Computed values

At the GGA-PBE level, a (010)-oriented Li4GeSiS6 surface in Cm (t_film = 17.7 Å) shows a calculated smallest direct gap of 2.435 eV.
According to DFT-LDA, a nanosheet of CaPb3I8 in P-3m1 (2-layer) has a calculated smallest direct gap of 2.699 eV.